Calculated properties

| crystal | symmetry | functional | result |
|---|---|---|---|
| NiMnTe₂ | P2₁/c, no. 14 | r2SCAN+rVV10 | electric field gradient V_zz at Ni 2.25 ×10²¹ V/m²; nickel electric field gradient (EFG) asymmetry parameter 0.45; Ni quadrupolar coupling constant C_Q (absolute value) 8.80 MHz; max. NQR freq. (Ni) 4.55 MHz; electric field gradient V_zz at Mn 2.93 ×10²¹ V/m²; manganese electric field gradient (EFG) asymmetry parameter 0.35 |
| LaCo₂Ge | P6₃/mmc, no. 194 | DFT (r2SCAN) | electric field gradient V_zz at La -14.6 ×10²¹ V/m²; lanthanum electric field gradient (EFG) asymmetry parameter 0.00; La quadrupolar coupling constant C_Q (absolute value) 72.7 MHz; max. NQR freq. (La) 15.6 MHz; electric field gradient V_zz at Co 6.45 ×10²¹ V/m²; cobalt electric field gradient (EFG) asymmetry parameter 0.00 |
| Tl₃CeSb₃Se₈ | R-3m, no. 166 | r2SCAN+rVV10 | electric field gradient V_zz at Tl -7.24 ×10²¹ V/m²; thallium electric field gradient (EFG) asymmetry parameter 0.19; electric field gradient V_zz at Sb 2.53 ×10²¹ V/m²; antimony electric field gradient (EFG) asymmetry parameter 0.31; Sb quadrupolar coupling constant C_Q (absolute value) 33.2 MHz; max. NQR freq. (Sb) 9.79 MHz |
| Cs4KCuSb2 | R-3m | r2SCAN+rVV10 | electric field gradient V_zz at K -0.072 ×10²¹ V/m²; potassium electric field gradient (EFG) asymmetry parameter 0.00; K quadrupolar coupling constant C_Q (absolute value) 0.105 MHz; max. NQR freq. (K) 0.053 MHz; electric field gradient V_zz at Cu -8.52 ×10²¹ V/m²; copper electric field gradient (EFG) asymmetry parameter 0.00 |
| NaCmI₄ | P-1, no. 2 | r2SCAN+rVV10 | electric field gradient V_zz at Na -0.27 ×10²¹ V/m²; sodium electric field gradient (EFG) asymmetry parameter 0.55; Na quadrupolar coupling constant C_Q (absolute value) 0.682 MHz; max. NQR freq. (Na) 0.358 MHz |
| GaGeTe | R-3m | r2SCAN+rVV10 | electric field gradient V_zz at Ga -7.50 ×10²¹ V/m²; gallium electric field gradient (EFG) asymmetry parameter 0.00; Ga quadrupolar coupling constant C_Q (absolute value) 31.0 MHz; max. NQR freq. (Ga) 15.5 MHz; electric field gradient V_zz at Ge -2.71 ×10²¹ V/m²; germanium electric field gradient (EFG) asymmetry parameter 0.00 |
| BaAgAuSb₂ | I-4m2, no. 119 | r2SCAN+rVV10 | electric field gradient V_zz at Sb 27.3 ×10²¹ V/m²; antimony electric field gradient (EFG) asymmetry parameter 0.67; Sb quadrupolar coupling constant C_Q (absolute value) 359 MHz; max. NQR freq. (Sb) 100 MHz |
| KTlSe | P2₁/m, no. 11 | r2SCAN+rVV10 | electric field gradient V_zz at Se -6.08 ×10²¹ V/m²; selenium electric field gradient (EFG) asymmetry parameter 0.58 |
| YIrPtSi₂ | P4/nmm, no. 129 | DFT (r2SCAN) | electric field gradient V_zz at Y 2.67 ×10²¹ V/m²; yttrium electric field gradient (EFG) asymmetry parameter 0.00 |
| Hf₆Zn₅Al | Immm, no. 71 | DFT (r2SCAN) | electric field gradient V_zz at Al -0.14 ×10²¹ V/m²; aluminum electric field gradient (EFG) asymmetry parameter 0.66; Al quadrupolar coupling constant C_Q (absolute value) 0.508 MHz; max. NQR freq. (Al) 0.142 MHz |
| La2SnP | Cmcm | r2SCAN+rVV10 | electric field gradient V_zz at Sn -19.7 ×10²¹ V/m²; tin electric field gradient (EFG) asymmetry parameter 0.01; electric field gradient V_zz at P -2.69 ×10²¹ V/m²; phosphorus electric field gradient (EFG) asymmetry parameter 0.06 |
| Nb2Mo4Ge3C3 | C2/c | DFT (r2SCAN) | electric field gradient V_zz at Nb -0.52 ×10²¹ V/m²; niobium electric field gradient (EFG) asymmetry parameter 0.45; Nb quadrupolar coupling constant C_Q (absolute value) 4.02 MHz; max. NQR freq. (Nb) 0.658 MHz |
| Rb6I3Br2Cl | C2/m | r2SCAN+rVV10 | electric field gradient V_zz at Br -1.65 ×10²¹ V/m²; bromine electric field gradient (EFG) asymmetry parameter 0.31; Br quadrupolar coupling constant C_Q (absolute value) 12.3 MHz; max. NQR freq. (Br) 6.27 MHz; electric field gradient V_zz at Cl -0.62 ×10²¹ V/m²; chlorine electric field gradient (EFG) asymmetry parameter 0.75 |
| HfFe₄Ag | F-43m, no. 216 | DFT (r2SCAN) | electric field gradient V_zz at Hf 0.00 ×10²¹ V/m²; electric field gradient V_zz at Fe -6.83 ×10²¹ V/m²; iron electric field gradient (EFG) asymmetry parameter 0.00; electric field gradient V_zz at Ag 0.00 ×10²¹ V/m² |
| Rb₃In₂Bi₃ | Cmcm, no. 63 | r2SCAN+rVV10 | electric field gradient V_zz at In 2.98 ×10²¹ V/m²; indium electric field gradient (EFG) asymmetry parameter 0.05; In quadrupolar coupling constant C_Q (absolute value) 55.7 MHz; max. NQR freq. (In) 9.28 MHz |